Task: estimate the a learned potential, on a structure that the potential relaxed and DFT didn't result for K2PdSiTe4 (I4/mcm).
Answer: volume of the MLFF-optimized structure without DFT optimization 30.74 Å³ per atom, ΔEf with both energy and relaxation from an ML potential instead of DFT -0.687 eV atom⁻¹ and machine-learned force field energy above the hull of competing phases (MLFF-optimised geometry, not optimised by DFT) 18 meV/atom